Computed values

crystal, symmetry, case, method, density of states within about 0.4 eV of the Fermi energy [states/eV per atom]
SrPdCuAsSb, Cmme, "P at the As position, substitution level 1/6", PBEsol, 0.437